With transition-state theory on optB88-vdW//r2SCAN+rVV10, we obtain for the reaction Ru(dmbd)(CO)3 → Ru(dmbd)(CO)2* + CO (Ru(dmbd)(CO)3 = tricarbonyl(2,3-dimethylbutadiene)ruthenium) on chlorinated monoclinic HfO2(-111) surface with 2.3 terminal and 6.9 bridging Cl atoms per nm² (1.31 nm² supercell, gas pressure 10 Pa) (remark: r2SCAN+rVV10 missed its lab check on sticking probabilities; includes the strain of a crowded layer) an Arrhenius activation energy for reaction from the adsorbed state (250 °C) of 1.60 eV, a log10 of the first-order rate constant for reaction of the adsorbed species, in s⁻¹, at 250 °C of -1.4, a log10 kr (reverse reaction, kr in s⁻¹) at 250 °C of 8.9 and a log10 of the probability of reaction per gas-surface collision at 250 °C of -13.3.